DFT results

Zr4Cu4AlGa3 in P-43m | HSE06 | calculated band gap: 0.0 eV
HfZrVS6 in R3, ultrathin sheet, 1L nanosheet | HSE06+D3(BJ) (remark: doubtful) | CBM depth below vacuum: 5.9 eV
NaRhS2 in P-3m1 | HSE06 | lattice parameter a: 3.583 angstrom | cell parameter along the c axis: 6.363 angstrom | mass density: 4.459 g/cm3 | average nearest-neighbor distance ⟨d_NN⟩: 2.508 angstrom | mean bond length at the Na site for 8-fold coordination: 2.949 angstrom
PdSe2 in Pa-3 | r²SCAN | ν_VRH: 0.419 | speed of sound (longitudinal, polycrystalline): 3.933 km/s | aggregate shear-wave velocity V_S: 1.466 km/s | Debye temperature Θ_D from the average sound velocity: 181.9 K